Simulation summary

[HISS] gallium dangling bond back-bonded to three N atoms with an Br atom added, near the interface of SiO2 on the polar faces of GaN, depth 0.7 Å in the GaN, Ga-polar (0001) face against SiO2, interface 1 (remark: one site in one model; one charge is only metastable; a lower structure may be missing; the passivant doesn't stay bonded at the defect; the defect moves or rebonds away from this site; its depth differs with its charge; the same calculation in HSE06 missed its lab check): ε(-1/-2) − E_VBM, GaN = 4.81 eV
[HISS] a Ga vacancy near the interface of Al2SiO5 on GaN(0001), 0.8 Å into the GaN from interface 1, the Ga face, (0001), of GaN against Al2SiO5, at a site bonded to 3 N + 1 O (remark: one site in one model; the same calculation in HSE06 missed its lab check): ε(+1/-1) − E_VBM, GaN = 1.57 eV, ε(-1/-2) − E_VBM, GaN = 2.38 eV, ε(-2/-3) − E_VBM, GaN = 3.11 eV
[HISS] oxygen-vacancy–hydrogen complex near the interface of HfO2-capped GaN(0001), interface 1 between GaN (Ga face, (0001)) and amorphous HfO2, 0.8 Å into the HfO2 (remark: one site in one model; one charge is only metastable; includes a wider rearrangement of the stack; the same calculation in HSE06 missed its lab check): ε(+1/0) − E_VBM, GaN = 5.18 eV
[r²SCAN] N vacancy with added H and F near the interface of Si3N4 on the polar faces of GaN, interface 1 between GaN (Ga face, (0001)) and amorphous Si3N4, 1.2 Å into the Si3N4 (remark: one site in one model; one charge is only metastable; the glass itself may hold the carrier; the same calculation in HSE06 missed its lab check): ε(+1/-1) − E_VBM, GaN = 3.07 eV